DFT results

Calculations on Os(Al) in 2H-AlN (spin-polarized, total moment 0 μB at charge state +1 and 1 μB at charge state 0) with r2SCAN + one-dimensional multiphonon theory with HSE06 coupling (remark: from an extrapolated curve; other routes probably dominate; such values missed their lab check badly, and real capture can be far faster) yield a direct multiphonon capture cross-section at 300 K (electron capture at charge +1) of 4.4e-19 cm².